r²SCAN+rVV10 gives the band of the O-H stretch of weakly hydrogen-bonded OH bonded to Si (the lower in wavenumber of 2 such; one mode per cell) at the reacting site before the step O-H* + Si(nPr)Cl3 → O-Si(nPr)Cl2* + HCl on (101)-oriented alpha-cristobalite SiO2 with 4.9 Q3 Si-OH surface sites per nm² (1.6 nm² per periodic cell) (remark: such values missed their lab check in r2SCAN+rVV10) a harmonic wavenumber of 3697 cm-1 and a harmonic wavenumber with D in place of H of 2693 cm-1.
DFT-r2SCAN gives Al on La's site next to interstitial H in hexagonal La2O3 in P-3m1 (charge -1, Cs symmetry, local vibrational mode: the 6th highest of 7, mostly of atoms other than the defect's H and Al) (remark: its lab check passed, but had no case like this) a harmonic wavenumber of 661 cm-1.